Simulation summary

At the harmonic transition-state theory on optB88-vdW//rev-vdW-DF2 level, the reaction SiHCl3* → SiCl3* + H* on Co/Si-terminated CoSi(100) precovered with 0.6 iPr-dad per nm² (1.56 nm² cell, iPr-dad: 1,4-diisopropyl-1,4-diazabutadiene) (remark: the same calculation in rev-vdW-DF2 missed its lab check on clean surfaces' barriers; may be too fast, as any rise to the separated fragments isn't counted) shows a log10(k_1/s⁻¹), forward step, T = 200 °C of 10.8, a log10(k_1/s⁻¹), forward step, T = 300 °C of 11.2, a log10(k_1/s⁻¹), forward step, T = 400 °C of 11.6 and a log10 of the reactive sticking coefficient at 300 °C, neglecting site blocking by the layer of 0.0.